Calculated properties

compound, symmetry, method, result
Ba1 O8 V3, "P21/m, monoclinic", r2SCAN+U+rVV10, atomic volume 13 Å³ per atom
Cl6 Cs2 Hg1 Ni1, "I4/mmm, tetragonal", r2SCAN+rVV10, maximum local magnetic moment 1.54 μB; μ_0M_s 0.00 T; energy of the lowest non-ferromagnetic order relative to the ferromagnetic state -62 meV per magnetic atom